{"compound": "PtHf3S2Se6", "space_group": "#10", "method": "rev-vdW-DF2", "volume [Å³ per atom]": 23.4}
{"compound": "CdPt5", "space_group": "#65", "method": "SevenNet-l3i5 (machine-learned potential)", "volume [Å³ per atom]": 16.3}
{"compound": "ZnBe3S2Te2", "space_group": "#156", "method": "DFT-PBEsol", "volume [Å³ per atom]": 19.4}
{"compound": "Sc4LaZn", "space_group": "Pmma", "method": "DFT-PBEsol", "volume [Å³ per atom]": 24.7}